C₂N₂O₂Sr (space group R3c)
functional: Boltzmann equation in r2SCAN
mean phonon Γ/ω at 300 K (r2SCAN BTE): 8.86 %

As₂In₂Sr (space group R-3m), temperature: 300
functional: Boltzmann equation in r2SCAN
mean phonon Γ/ω at 300 K (r2SCAN BTE): 1.00 %
off-diagonal share of the lattice thermal conductivity at 300 K from r2SCAN Boltzmann transport: 1.39 %

Gd3As2Te (space group C2/m), temperature: 300
functional: Boltzmann equation in r2SCAN
mean phonon Γ/ω at 300 K (r2SCAN BTE): 0.68 %
off-diagonal share of the lattice thermal conductivity at 300 K from r2SCAN Boltzmann transport: 1.77 %

pyrochlore Lu₂O₇V₂
functional: Boltzmann equation in r2SCAN
mean phonon Γ/ω at 300 K (r2SCAN BTE): 25.01 %

Br₂ClSi (space group C2/m)
functional: Boltzmann equation in r2SCAN+rVV10
remark: relaxed again to an a axis 10% shorter than its try's
mean phonon Γ/ω at 300 K (r2SCAN BTE): 12.65 %

Cu₂S₄SnTl₂ (space group Ibam)
functional: Boltzmann equation in r2SCAN
mean phonon Γ/ω at 300 K (r2SCAN BTE): 66.10 %

ordered HgTe₀.₂₅Se₀.₅S₀.₂₅ (space group I-42m)
functional: Boltzmann equation in r2SCAN
mean phonon Γ/ω at 300 K (r2SCAN BTE): 10.38 %

C₄K₂N₄Pt (space group Pccn)
functional: Boltzmann equation in r2SCAN
remark: relaxed again to a c axis 6% shorter than its try's
mean phonon Γ/ω at 300 K (r2SCAN BTE): 25.87 %

Ba₄Ga₂O₇ (space group P2₁/c)
functional: Boltzmann equation in r2SCAN
mean phonon Γ/ω at 300 K (r2SCAN BTE): 10.02 %

HfN₃Sc₂ (space group Immm), temperature: 300
functional: Boltzmann equation in r2SCAN
mean phonon Γ/ω at 300 K (r2SCAN BTE): 0.64 %
off-diagonal share of the lattice thermal conductivity at 300 K from r2SCAN Boltzmann transport: 0.70 %

tetragonal Ge₂O₇Y₂, temperature: 300
functional: Boltzmann equation in r2SCAN
mean phonon Γ/ω at 300 K (r2SCAN BTE): 1.90 %
off-diagonal share of the lattice thermal conductivity at 300 K from r2SCAN Boltzmann transport: 14.00 %

Ag3VO4 (space group C2/c)
functional: Boltzmann equation in r2SCAN
mean phonon Γ/ω at 300 K (r2SCAN BTE): 10.48 %

CuOSeTb (space group P4/nmm)
functional: Boltzmann equation in r2SCAN
mean phonon Γ/ω at 300 K (r2SCAN BTE): 13.80 %

AlH₂K (space group Cmcm)
functional: Boltzmann equation in r2SCAN
mean phonon Γ/ω at 300 K (r2SCAN BTE): 8.11 %

TlSnI3 (space group Cmcm)
functional: Boltzmann equation in r2SCAN
mean phonon Γ/ω at 300 K (r2SCAN BTE): 24.70 %

Co2VAl (space group Fm-3m), temperature: 300
functional: Boltzmann equation in r2SCAN
mean phonon Γ/ω at 300 K (r2SCAN BTE): 0.30 %
off-diagonal share of the lattice thermal conductivity at 300 K from r2SCAN Boltzmann transport: 1.00 %

AlNaSe₂ (space group I4/mcm)
functional: Boltzmann equation in r2SCAN
mean phonon Γ/ω at 300 K (r2SCAN BTE): 9.70 %

Cr₂O₆U (space group P-31m), temperature: 300, grain: 20
functional: Boltzmann equation in r2SCAN
mean phonon Γ/ω at 300 K (r2SCAN BTE): 0.70 %
off-diagonal share of the lattice thermal conductivity at 300 K from r2SCAN Boltzmann transport: 0.97 %

CuDyOSe (space group P4/nmm)
functional: Boltzmann equation in r2SCAN
mean phonon Γ/ω at 300 K (r2SCAN BTE): 12.38 %

F₂Sn (space group P4₁2₁2)
functional: Boltzmann equation in r2SCAN
remark: relaxed again into space group P2_12_12_1, with a volume 10% smaller than its try's
mean phonon Γ/ω at 300 K (r2SCAN BTE): 16.90 %

ordered Mg₀.₅Hg₀.₅Se₀.₅S₀.₅ (space group P3m1)
functional: Boltzmann equation in r2SCAN+rVV10
mean phonon Γ/ω at 300 K (r2SCAN BTE): 8.05 %

AlAuTe₂ (space group I-42d)
functional: Boltzmann equation in r2SCAN+rVV10
mean phonon Γ/ω at 300 K (r2SCAN BTE): 13.05 %

Hg₂MgSe₃ (space group Imm2)
functional: Boltzmann equation in r2SCAN+rVV10
mean phonon Γ/ω at 300 K (r2SCAN BTE): 9.22 %

LaNb₇O₁₂ (space group P2₁/c)
functional: Boltzmann equation in r2SCAN
mean phonon Γ/ω at 300 K (r2SCAN BTE): 1.48 %

LiMn₂O₁₁P₃ (space group C2)
functional: Boltzmann equation in r2SCAN
mean phonon Γ/ω at 300 K (r2SCAN BTE): 12.51 %

Mg3BiSb (space group P3m1)
functional: Boltzmann equation in r2SCAN
mean phonon Γ/ω at 300 K (r2SCAN BTE): 9.64 %

CsCu₃Se₄Ti (space group P2₁/m)
functional: Boltzmann equation in r2SCAN
mean phonon Γ/ω at 300 K (r2SCAN BTE): 9.00 %

CuPt₂Se₄ (space group Fd-3m), temperature: 300
functional: Boltzmann equation in r2SCAN+rVV10
mean phonon Γ/ω at 300 K (r2SCAN BTE): 1.42 %
off-diagonal share of the lattice thermal conductivity at 300 K from r2SCAN Boltzmann transport: 2.88 %

Tb2CTe (space group R-3m), temperature: 300
functional: Boltzmann equation in r2SCAN
mean phonon Γ/ω at 300 K (r2SCAN BTE): 2.50 %
off-diagonal share of the lattice thermal conductivity at 300 K from r2SCAN Boltzmann transport: 2.00 %

monoclinic CoSb₂, temperature: 300
functional: Boltzmann equation in r2SCAN+rVV10
mean phonon Γ/ω at 300 K (r2SCAN BTE): 0.48 %
off-diagonal share of the lattice thermal conductivity at 300 K from r2SCAN Boltzmann transport: 0.88 %

MnO₄Ta (space group P2/c), temperature: 300
functional: Boltzmann equation in r2SCAN
mean phonon Γ/ω at 300 K (r2SCAN BTE): 1.72 %
off-diagonal share of the lattice thermal conductivity at 300 K from r2SCAN Boltzmann transport: 4.44 %

As₃Cu₂Gd₂O (space group P2₁/m), temperature: 300
functional: Boltzmann equation in r2SCAN
mean phonon Γ/ω at 300 K (r2SCAN BTE): 2.38 %
off-diagonal share of the lattice thermal conductivity at 300 K from r2SCAN Boltzmann transport: 4.21 %